Simulation summary

* SnSrNa2S4 (#161): r2SCAN shifted to the HSE06 gap long-wavelength limit of the optical refractive index n_∞ 2.11, ε_inf 4.44, 589 nm refractive index 2.20, Δn(λ → ∞) 0.035, birefringence (λ = 589 nm) 0.039, Abbe coefficient 16
* Cs2KMoBr6 (Fm-3m): r2SCAN+U+rVV10 shifted to the HSE06 gap long-wavelength limit of the optical refractive index n_∞ 1.83, ε_inf 3.34, 589 nm refractive index 1.88, Abbe coefficient 22, direct absorption onset at α = 1 μm⁻¹ 4.24 eV, calculated blueshift of the absorption onset from the bandgap 0.78 eV